[HSE06 (CP2K, on a learned potential's structure)] Si diffusion at the +3.2%-strained SiO₂/Si(110) interface along the O–Si⁴⁺–O path (model C, hop around site 1, ∠Si–O–Si = 123° and 144°): formation energy referenced to the atom in crystalline Si = 3.32 eV
[the mean of r²SCAN and BEEF-vdW] O₂/Pt(111) (strain ε = +2%, θ_O = 1/2 ML): O₂ dissociation activation energy E_a = 1.49 eV, E_ads(O₂, dissociative) = -0.06 eV, work function prior to adsorption of O₂ = 6.12 eV
[r²SCAN (our DFT code, four layers)] oxygen on the (111) face of nickel subjected to -2.5% strain: O adsorption energy (θ = 1/2 → 1 ML) = 0.39 eV
[r²SCAN] a (10-13) grain boundary in Ru with O in hole 1: ΔE_seg per defect = -1.30 eV, excess volume = 0.447 angstrom